Computed values

the intermediate in the aqueous cleavage of the W-N bond of WO2(OH)-NHWO2OH (a cluster model of the oxidised surface of a nitride of W) by HF, 3 further explicit waters, etchant at 1 mol/L, a path on which the metal first binds the new group; at this point: with the bond whole and a new group other than water on the metal by ωB97M-V/SMD//B3LYP-D4 → Wiberg bond order between the central W and the leaving N 0.26, intrinsic atomic orbital (IAO) charge on the W center 2.05 e, leaving-nitrogen IAO charge -0.95 e, Wiberg bond order (WBO) of the new tungsten–fluorine bond 0.13